{"compound": "Ge3Si2C", "space_group": "P3m1, trigonal", "method": "r²SCAN", "mean density of states in a window of roughly ±0.4 eV centred on EF [states/eV per atom]": 0.090}
{"compound": "Pt5Al", "space_group": "C2/m, monoclinic", "system": "Zn_Pt center (site 2 of 3), sublattice concentration 1/30", "method": "PET-MAD-S 1.6 (machine-learned potential)", "ΔE_sub [eV]": -0.82}
{"compound": "Sr2BaBN3", "space_group": "P4/mmm", "method": "vdW-DF3-opt1", "theoretical electronic band gap [eV]": 0.00}
{"compound": "MgMoF6", "space_group": "R-3, rhombohedral", "system": "neutral Mg_Mo center, relative to the pure elements, supercell of 32 atoms", "method": "GGA-PBEsol", "energy of formation [eV]": -1.76}